Simulation summary

MS-B86bl predicts that tetragonal KS$_8$ (space group I-4m2) has a V/N of 36.2 A^3/atom.